Calculated properties

RuAg6Pd2 [Immm]
functional: PBEsol+DMFT
highest long-lived on-site d-electron moment in the paramagnetic (PM) phase: 1.373 μ_B
highest instantaneous on-site magnetic moment of the d electrons: 1.893 μ_B
quasiparticle mass enhancement: 2.243

intermetallic RuCo2Ni3Al6 [P2/m]
functional: PBEsol+DMFT
highest long-lived on-site d-electron moment in the paramagnetic (PM) phase: 0.245 μ_B
highest instantaneous on-site magnetic moment of the d electrons: 1.336 μ_B

Ag2CrBr6 (silver chromium bromide) [R-3], two-dimensional crystal, 1L nanosheet
functional: PBEsol+DMFT
highest long-lived on-site d-electron moment in the paramagnetic (PM) phase: 3.215 μ_B
highest instantaneous on-site magnetic moment of the d electrons: 3.411 μ_B

Y3Mn2Ge7 (yttrium manganese germanide) [P2/m], neutral V_Ge defect (site 2 of 4), 24 atoms/cell
functional: PBEsol+DMFT
highest long-lived on-site d-electron moment in the paramagnetic (PM) phase: 2.571 μ_B
highest instantaneous on-site magnetic moment of the d electrons: 2.955 μ_B

Co2HfSi2 [I4/mmm]
functional: PBEsol+DMFT
highest long-lived on-site d-electron moment in the paramagnetic (PM) phase: 0.124 μ_B
highest instantaneous on-site magnetic moment of the d electrons: 1.345 μ_B

TaMnPt2 [P4/mmm]
functional: PBEsol+DMFT
highest long-lived on-site d-electron moment in the paramagnetic (PM) phase: 2.098 μ_B
highest instantaneous on-site magnetic moment of the d electrons: 2.746 μ_B

Y2CuO4 [Cmce], (110) surface, 4.9 Å film
functional: PBEsol+DMFT
highest long-lived on-site d-electron moment in the paramagnetic (PM) phase: 0.821 μ_B
highest instantaneous on-site magnetic moment of the d electrons: 0.939 μ_B

nickel monogermanide (NiGe) [P4/nmm]
functional: PBEsol+DMFT
highest long-lived on-site d-electron moment in the paramagnetic (PM) phase: 0.030 μ_B
highest instantaneous on-site magnetic moment of the d electrons: 0.978 μ_B
quasiparticle mass enhancement: 1.160

LaNiO2 [P4/mmm]
functional: PBEsol+DMFT
highest long-lived on-site d-electron moment in the paramagnetic (PM) phase: 0.813 μ_B
highest instantaneous on-site magnetic moment of the d electrons: 1.081 μ_B

Hf2CoNiSi2 (hafnium cobalt nickel silicide) [R3m], Sb_Si defect (next to 3 Co and 1 Ni), 1 of 8 replaced
functional: PBEsol+DMFT
highest long-lived on-site d-electron moment in the paramagnetic (PM) phase: 0.322 μ_B
highest instantaneous on-site magnetic moment of the d electrons: 1.383 μ_B

MgTi2O5 [C2/c]
functional: PBEsol+DMFT
highest long-lived on-site d-electron moment in the paramagnetic (PM) phase: 0.028 μ_B
highest instantaneous on-site magnetic moment of the d electrons: 1.167 μ_B

Zr2Ni2Sb (zirconium nickel antimonide), thin film exposing the (100) face, ca. 10 Å thick, in the ordered crystal's own setting
functional: PBEsol+DMFT
highest long-lived on-site d-electron moment in the paramagnetic (PM) phase: 0.061 μ_B
highest instantaneous on-site magnetic moment of the d electrons: 1.029 μ_B
quasiparticle mass enhancement: 1.101

Ba2NbO4 (barium niobium oxide) [I4/mmm], (001) slab, t_film = 6.6 Å
functional: PBEsol+DMFT
highest long-lived on-site d-electron moment in the paramagnetic (PM) phase: 0.266 μ_B
highest instantaneous on-site magnetic moment of the d electrons: 1.443 μ_B
quasiparticle mass enhancement: 1.196

ZrTi6N7 [I4/mmm]
functional: PBEsol+DMFT
highest long-lived on-site d-electron moment in the paramagnetic (PM) phase: 0.114 μ_B
highest instantaneous on-site magnetic moment of the d electrons: 1.447 μ_B

TiMoCo3Pt3 [P-4m2]
functional: PBEsol+DMFT
highest long-lived on-site d-electron moment in the paramagnetic (PM) phase: 0.991 μ_B
highest instantaneous on-site magnetic moment of the d electrons: 1.790 μ_B
quasiparticle mass enhancement: 1.946

intermetallic Co3GaAl2 [P4/mmm]
functional: PBEsol+DMFT
highest long-lived on-site d-electron moment in the paramagnetic (PM) phase: 0.176 μ_B
highest instantaneous on-site magnetic moment of the d electrons: 1.342 μ_B
quasiparticle mass enhancement: 1.415

PdGaO2 (palladium gallium oxide) [R-3m]
functional: PBEsol+DMFT
highest long-lived on-site d-electron moment in the paramagnetic (PM) phase: 0.090 μ_B
highest instantaneous on-site magnetic moment of the d electrons: 0.884 μ_B
quasiparticle mass enhancement: 1.286

(110)-oriented intermetallic WIrCo2 surface [Cmcm], t_film = 9.1 Å
functional: PBEsol+DMFT
highest long-lived on-site d-electron moment in the paramagnetic (PM) phase: 0.636 μ_B
highest instantaneous on-site magnetic moment of the d electrons: 1.560 μ_B
quasiparticle mass enhancement: 1.716

Ba3NiN2O [P4/mmm], As_O defect, 1 of 4 replaced
functional: PBEsol+DMFT
highest long-lived on-site d-electron moment in the paramagnetic (PM) phase: 0.430 μ_B
highest instantaneous on-site magnetic moment of the d electrons: 1.094 μ_B

TiVS3 (titanium vanadium sulfide) [P21/m]
functional: PBEsol+DMFT
highest long-lived on-site d-electron moment in the paramagnetic (PM) phase: 0.687 μ_B
highest instantaneous on-site magnetic moment of the d electrons: 1.954 μ_B
quasiparticle mass enhancement: 1.600

CaNb3O8 (calcium niobium oxide) [Cm]
functional: PBEsol+DMFT
highest long-lived on-site d-electron moment in the paramagnetic (PM) phase: 0.259 μ_B
highest instantaneous on-site magnetic moment of the d electrons: 1.419 μ_B
quasiparticle mass enhancement: 1.172

Cu2C3S3 [P-1]
functional: PBEsol+DMFT
highest long-lived on-site d-electron moment in the paramagnetic (PM) phase: 0.033 μ_B
highest instantaneous on-site magnetic moment of the d electrons: 0.466 μ_B

AgRhF5 [C2/c]
functional: PBEsol+DMFT
highest long-lived on-site d-electron moment in the paramagnetic (PM) phase: 0.039 μ_B
highest instantaneous on-site magnetic moment of the d electrons: 0.894 μ_B

intermetallic RhAu2Zn5 [Fmmm]
functional: PBEsol+DMFT
highest long-lived on-site d-electron moment in the paramagnetic (PM) phase: 0.042 μ_B
highest instantaneous on-site magnetic moment of the d electrons: 0.993 μ_B
quasiparticle mass enhancement: 1.025

H4MnPO5F [P-1]
functional: PBEsol+DMFT
highest long-lived on-site d-electron moment in the paramagnetic (PM) phase: 4.873 μ_B
highest instantaneous on-site magnetic moment of the d electrons: 4.886 μ_B

intermetallic Fe4Pt5Ni4 [I4/m]
functional: PBEsol+DMFT
highest long-lived on-site d-electron moment in the paramagnetic (PM) phase: 2.596 μ_B
highest instantaneous on-site magnetic moment of the d electrons: 2.817 μ_B

MnGaSi [I4/mmm]
functional: PBEsol+DMFT
highest long-lived on-site d-electron moment in the paramagnetic (PM) phase: 0.302 μ_B
highest instantaneous on-site magnetic moment of the d electrons: 1.816 μ_B
quasiparticle mass enhancement: 1.304

Ni5SiSe2 [I4/mmm]
functional: PBEsol+DMFT
highest long-lived on-site d-electron moment in the paramagnetic (PM) phase: 0.087 μ_B
highest instantaneous on-site magnetic moment of the d electrons: 1.022 μ_B
quasiparticle mass enhancement: 1.329

AuCoF6 (gold cobalt fluoride) [P-1]
functional: PBEsol+DMFT
highest long-lived on-site d-electron moment in the paramagnetic (PM) phase: 3.774 μ_B
highest instantaneous on-site magnetic moment of the d electrons: 3.802 μ_B

intermetallic RuCo6 [R-3m], Ni_Ru defect, dopant: Ni, 25%
functional: PBEsol+DMFT
highest long-lived on-site d-electron moment in the paramagnetic (PM) phase: 0.717 μ_B
highest instantaneous on-site magnetic moment of the d electrons: 1.610 μ_B

MnNi6Sb (manganese nickel antimonide) [P-6m2], Ag_Ni defect (site 2 of 2), 1 of 18 replaced
functional: PBEsol+DMFT
remark: not the ground state
highest long-lived on-site d-electron moment in the paramagnetic (PM) phase: 3.705 μ_B
highest instantaneous on-site magnetic moment of the d electrons: 3.828 μ_B

RuIr2Co2, (0001) film, about 10 Å thick (on the ordered crystal's own axes), with Rh for the outermost Ir
functional: PBEsol+DMFT
highest long-lived on-site d-electron moment in the paramagnetic (PM) phase: 0.743 μ_B
highest instantaneous on-site magnetic moment of the d electrons: 1.637 μ_B
quasiparticle mass enhancement: 1.771